1. CuPdBiSe3 [P212121], (001) surface, 13.3 Å film: HSE06 hybrid DFT VBM depth below vacuum 5.6 eV
2. Ba3CrN3 [P6_3/m], (0001) face, 5.4 Å film: WC VBM depth below vacuum 1.0 eV